Formula	Space group	Case	Theory	Remark	Result
RuAl	Pm-3m	free-standing 1.05 nm thick (110) film, 5 atomic layers, with 7.9 H atoms/nm² adsorbed in an ordered layer on the top face, 300 K, current along [001]	r²SCAN	not checked against measurements; magnetic here, unlike the bulk, perhaps spuriously; functionals differ widely on its moments	ballistic conductance per width 13.5 G₀/nm; ballistic conductance per cross-sectional area 0.992 ×10¹⁵ S/m²; ratio to the bulk's ballistic conductance per area 0.783; ratio to the bulk's conductivity (at the same constant relaxation time) 0.600; share of the ballistic conductance in the majority spin channel 49 %; ratio to the clean film's ballistic conductance (along the same crystal direction) 0.882
iridium (Ir)	Fm-3m	freestanding 1.09-nm-thick (110)-oriented thin film, 8 atomic layers thick, top surface covered by an ordered hydrogen overlayer at 9.5 atoms nm⁻², T = 300 K, current ∥ [1-10]	PBEsol on rescaled r²SCAN geometries	not checked against measurements	ballistic conductance per width 23.0 G₀/nm; ballistic conductance per cross-sectional area 1.65 ×10¹⁵ S/m²; ratio to the bulk's ballistic conductance per area 0.805; ratio to the bulk's conductivity (at the same constant relaxation time) 0.534
molybdenum (Mo)	Im-3m	freestanding 1.12-nm-thick (110)-oriented thin film, 5 monolayers, 300 K, transport along [1-1-1]	RPBE on rescaled r²SCAN geometries	not checked against measurements	ballistic conductance per width 19.7 G₀/nm; ballistic conductance per cross-sectional area 1.36 ×10¹⁵ S/m²; ratio to the bulk's ballistic conductance per area 1.11; ratio to the bulk's conductivity (at the same constant relaxation time) 0.930
molybdenum disilicide (MoSi2)	I4/mmm	freestanding 1.13-nm-thick (110)-oriented thin film, 5 monolayers, 300 K, transport along [1-10]	r²SCAN	not checked against measurements	ballistic conductance per width 5.59 G₀/nm; ballistic conductance per cross-sectional area 0.382 ×10¹⁵ S/m²; ratio to the bulk's ballistic conductance per area 3.40; ratio to the bulk's conductivity (at the same constant relaxation time) 2.51
Rh	Fm-3m	free-standing 0.67 nm thick (110) film, 5 atomic layers, with 9.8 H atoms/nm² adsorbed in an ordered layer on the top face, 300 K, current along [001]	RPBE on rescaled r²SCAN geometries	not checked against measurements; functionals differ widely on its moments	ballistic conductance per width (Fermi level shifted by -0.2 eV) 9.41 G₀/nm; ballistic conductance per width (Fermi level shifted by -0.1 eV) 8.80 G₀/nm; ballistic conductance per width (Fermi level shifted by +0.1 eV) 12.1 G₀/nm; ballistic conductance per width (Fermi level shifted by +0.2 eV) 12.5 G₀/nm
cobalt disilicide (CoSi2)	Fm-3m	freestanding 0.75-nm-thick (110)-oriented thin film, 4 atomic layers thick, top surface covered by an ordered nitrogen overlayer at 5 atoms nm⁻², T = 300 K, current ∥ [001]	r²SCAN	not checked against measurements	ballistic conductance per width 4.19 G₀/nm; ballistic conductance per cross-sectional area 0.432 ×10¹⁵ S/m²; ratio to the bulk's ballistic conductance per area 0.545; ratio to the bulk's conductivity (at the same constant relaxation time) 0.214; ratio to the clean film's ballistic conductance (along the same crystal direction) 0.655
copper (Cu)	Fm-3m	freestanding 1.24-nm-thick (111)-oriented thin film, 6 atomic layers thick, top surface covered by an ordered fluorine overlayer at 9 atoms nm⁻², T = 300 K, current ∥ [10-1]	RPBE on rescaled r²SCAN geometries	not checked against measurements	ballistic conductance per width 13.7 G₀/nm; ballistic conductance per cross-sectional area 0.837 ×10¹⁵ S/m²; ratio to the bulk's ballistic conductance per area 0.749; ratio to the bulk's conductivity (at the same constant relaxation time) 0.577; ratio to the clean film's ballistic conductance (along the same crystal direction) 0.733
molybdenum phosphide (MoP)	P-6m2	freestanding 0.49-nm-thick (11-20)-oriented thin film, 3 monolayers, 300 K, transport along [0001]	PBEsol + non-self-consistent spin-orbit coupling on rescaled r²SCAN geometries	not checked against measurements	ballistic conductance per width 1.90 G₀/nm; ballistic conductance per cross-sectional area 0.305 ×10¹⁵ S/m²; ratio to the bulk's ballistic conductance per area 0.402; ratio to the bulk's conductivity (at the same constant relaxation time) 0.265